DFT results

Q: What does DFT (PBE) give for Cd6 S3 Se1 Te2 [P3m1] ((0001) plane strained biaxially by +3%)?
A: The lattice constant a is 4.519 Å, the lattice constant c is 21.01 Å, the density is 4.939 g/cm³, the mean distance to the nearest neighbour is 2.653 Å, the shortest distance from Cd to its first shell of neighbours is 2.572 Å and the longest distance from Cd to its first shell of neighbours is 2.875 Å.